formula, symmetry, method, remark, mixing energy relative to Ba2LuBiO6 and Sr2LuBiO6 in the Fm-3m structure [meV/atom]
BaSrLuBiO6, F-43m, r2SCANh+SOC, doubtful: the cell and its end members may not have kept one structure, 2.785